First-principles data

Within MACE-MPA-0 (machine-learned potential), neutral Ga on the Mn site in tetragonal GaZnMn₂ (P4/mmm, #123) (32-atom cell, chemical potentials of the pure elements) is found to have a defect formation enthalpy ΔHf of 0.28 eV. Within SG4, the PbFCl-type YSF(100) surface (film 20.5 angstroms in thickness) (remark: doubtful: it includes the strain energy of another functional's geometry) is found to have a γ_surf of 0.80 J m⁻².